First-principles data

Within r2SCAN meta-GGA, [1-210]-tilt (30-34) symmetric grain boundary in hexagonal close-packed zirconium (remark: not checked against measurements; r2SCAN puts another bulk phase lower; may depend on the cell's size) is found to have a work of separation to the crystal's plain, relaxed faces of 2.93 J/m².